First-principles data

substitutional F on the O site in amorphous In-Zn-O (In:Zn = 1:2), in place of an O atom that was bonded to four Zn atoms at 1.88, 1.92, 1.94 and 2.12 Å
functional: DD-PBE0
remark: a learned potential made the glass; not checked against measurements; one site in one model
reaction energy ΔE for V_O (charge 0) + ½F2 → filled site (charge +1) with E_F at the conduction band minimum (negative if favourable): -4.37 eV
reaction energy ΔE for V_O (charge +2) + ½F2 → filled site (charge +1) with E_F at the conduction band minimum (negative if favourable): -4.18 eV